First-principles data

Crystal	Space group	System	Functional	Remark	Result
La-Y-Ga compound La2YGa	#123	-	hybrid DFT (HSE06)	-	bulk modulus 41 GPa
Sc-Ti-Mn-Au compound Sc2TiMnAu8	#139	-	PET-OMat-S (machine-learned potential)	-	bulk modulus 126 GPa
Ga4Al2As5Sb	#156	-	DFT (PBEsol)	without LO-TO splitting	highest optical phonon frequency at Γ 364 cm^-1
ordered BiSbS0.5Se0.5Te2	#8	uniaxial [001] strain of +1%	rVV10	-	cell volume per atom 32.5 Å³ per atom
La-Lu-Zn compound LaLu2Zn	#99	-	hybrid DFT (HSE06)	-	ΔEf -0.13 eV/atom
CoSbS4	C2/m	-	rVV10	-	lowest zone-centre optic mode frequency (negative when imaginary) 118.1 cm^-1
AlIn2B2As5	#8	-	DFT (PBEsol)	doubtful: the gap is so narrow that the bands may be inverted	me* 0.17 m₀
NiAg2Si	I4/mmm	-	DFT (PBEsol)	without LO-TO splitting	highest optical phonon frequency at Γ 234 cm^-1